Computed values

ZrRh6Ge4 [P-6m2], neutral C interstitial, 33-atom cell, from the pure elements
functional: BLYP
remark: doubtful: it includes the strain energy of another functional's geometry
defect formation energy: 2.1 eV

Ag$_5$IrCa$_6$ [C2/m], Pd at the Ag position (Pd$_{Ag}$) (next to 8 Ca), substitution level 1/15
functional: PBEsol
substitution energy: -0.7 eV

Al$_2$Zr$_3$ [P4$_2$/mnm], Hf at the Zr position (Hf$_{Zr}$) (site 2 of 3), substitution level 1/24
functional: SevenNet-l3i5 (machine-learned potential)
substitution energy: 0.1 eV

Ru$_2$BaAs$_2$, (101)-oriented slab, ≈8-Å-thick layer with the outermost As substituted by P, indices in the ordered crystal's lattice basis
functional: PBEsol
work function: 4.1 eV

Al$_4$NbZr [F$\bar{4}$3m], Ti at the Zr position (Ti$_{Zr}$), substitution level 1/4
functional: r²SCAN
lattice constant a: 7.332 Å
mean distance from the doped site to its 16 nearest neighbours: 3.053 Å
change in volume per atom: -1.271 %

ZrRa$_2$O$_4$ (100) [I4/mmm], 10.5-Å-thick slab
functional: HSE06
theoretical band gap: 3.1 eV

CuSrBaGe, (11$\bar{2}$0)-oriented slab, ≈9-Å-thick layer with the outermost Ba substituted by Li, indices in the ordered crystal's lattice basis
functional: HSE06
theoretical band gap: 0.0 eV

Ga8As5SeSb2 [C2], far pair
functional: MS1
remark: doubtful: it includes the strain energy of another functional's geometry
interaction energy of the pair (negative for attraction): 0.087 eV